Simulation summary

* K2MgZn2Se4 (No. 12): r2SCAN meta-GGA volumetric mass density 4.027 g/cm3, average distance from each atom to its closest neighbor 2.670 Å, lattice parameter along the a axis 15.56 Å, lattice parameter b 3.984 Å, lattice parameter c 7.710 Å, β (conventional cell) 108.7 °
* MgAl2Se4 (No. 166): r2SCAN+D3(BJ) volumetric mass density 3.937 g/cm3, average distance from each atom to its closest neighbor 2.386 Å, lattice parameter along the a axis 3.864 Å, lattice parameter c 38.57 Å, average first-shell bond length around the Se site 2.419 Å
* cubic Ba2BiTaO6 (No. 225): DFT (PBEsol) volumetric mass density 8.015 g/cm3, average distance from each atom to its closest neighbor 2.226 Å, lattice parameter along the a axis 8.574 Å, average nearest-neighbor distance at the 6-coordinate Bi site 2.303 Å
* AgHfPd2 (P4/mmm): DFT (PBEsol) volumetric mass density 12.57 g/cm3, average distance from each atom to its closest neighbor 2.792 Å, lattice parameter along the a axis 3.393 Å, lattice parameter c 5.727 Å, average nearest-neighbor distance at the 8-coordinate Ag site 2.798 Å
* ZrTiClF5 (No. 107): r2SCAN meta-GGA (remark: not the ground state) volumetric mass density 2.937 g/cm3, average distance from each atom to its closest neighbor 2.085 Å, lattice parameter along the a axis 5.762 Å, lattice parameter c 9.180 Å, average distance between F and its 2 nearest neighbours 2.060 Å, average distance between Cl and its 2 nearest neighbours 2.466 Å
* Hf2Ti2Ru (R-3m): r2SCAN meta-GGA volumetric mass density 10.21 g/cm3, average distance from each atom to its closest neighbor 2.672 Å, lattice parameter along the a axis 4.628 Å, lattice parameter c 14.57 Å, average nearest-neighbor distance at the 14-coordinate Hf site 3.061 Å
* Ti2S4Br3Cl (P1): r2SCAN+D3(BJ) volumetric mass density 3.540 g/cm3, average distance from each atom to its closest neighbor 2.315 Å, lattice parameter along the a axis 6.490 Å, lattice parameter b 6.532 Å, lattice parameter c 6.948 Å, average distance between Ti and its 8 nearest neighbours 2.553 Å
* Al2Ga2P2AsSb (Pmm2): HSE06 hybrid DFT volumetric mass density 4.073 g/cm3, average distance from each atom to its closest neighbor 2.434 Å, lattice parameter along the a axis 4.022 Å, lattice parameter b 8.057 Å, lattice parameter c 5.687 Å, average distance between Ga and its 4 nearest neighbours 2.468 Å